## CsRb2Na3As2 [R-3m]
r2SCAN meta-GGA results
remark: doubtful: the cell and its end members may not have kept one structure
E_mix (ref. Cs3Na3As2 and Rb3Na3As2, both R-3m): -11.73 meV/atom